Simulation summary

Q: What does r2SCAN+rVV10 give for the (101) chalcopyrite CuAlS2 surface?
A: The specific surface energy is 0.78 J/m^2.

Task: estimate the r2SCAN+U result for the (100) surface of DyGaO3 (Pnma).
Answer: specific surface energy 1.48 J/m^2

Q: What does DFT (r2SCAN) give for the (100) Ag2CdSiSe3S surface (P1, triclinic)?
A: The specific surface energy is 0.33 J/m^2.

Task: estimate the DFT (r2SCAN) result for the (100) MnCuGa surface (Imma, orthorhombic).
Answer: specific surface energy 1.37 J/m^2